CrB-type NbB (Cmcm): calculated and measured properties

Debye temperature
- calculated, vdW-DF2: 707 K
- calculated, HSE06+D3: 823 K
- calculated, BLYP: 702 K
- calculated, r²SCAN+rVV10: 774 K
- calculated, rVV10: 749 K
- calculated, r2SCAN meta-GGA: 769 K
- calculated, HSE06 hybrid DFT: 791 K
- calculated, DFT (PBE): 751 K
- calculated, r²SCANh: 784 K
- calculated, DFT (PBEsol): 769 K
- calculated, DFT-LDA: 776 K
- calculated, PBE0: 795 K
- calculated, MS2: 770 K
- calculated, LAK: 761 K
- lab: 566 K (0 K)

Lattice thermal conductivity at 300 K
- calculated, r2SCAN meta-GGA: 230 W/(m K)
- lab: 15.6 W/(m K) (thermal conductivity, 300 K)

Thermal expansion at 300 K
- calculated, PBEsol, fully quasi-harmonic: 5 10⁻⁶/K
- calculated, r²SCAN, quasi-harmonic to first order: 5 10⁻⁶/K
- calculated, r2SCAN meta-GGA: 5 10⁻⁶/K
- calculated, PBEsol, quasi-harmonic to first order: 4.9 10⁻⁶/K
- lab: 12.9 10⁻⁶/K (300 to 1300 K)